Simulation summary

Crystal; Space group; Case; Method; Result
Sc₂Tc₃Al; P6₃/mmc, No. 194; -; r2SCAN meta-GGA; bulk modulus 168 GPa
MnIrSn; Cmcm, No. 63; -; r2SCAN meta-GGA; "maximum magnetic moment on an individual atom 3.97 μB; saturation magnetization 0.00 T; magnitude of the spin polarization at the Fermi level 0.00 %; energetic preference for ferromagnetism over the lowest-lying alternative ordering -65 meV per magnetic atom"
KMg₂ScS₄; P-3m1, No. 164; (01-13)-oriented surface; r2SCAN meta-GGA; E_surf 0.57 J/m^2
HfVMo; Imma, No. 74; -; r2SCAN meta-GGA; "modulus of rigidity 53 GPa; E 146 GPa"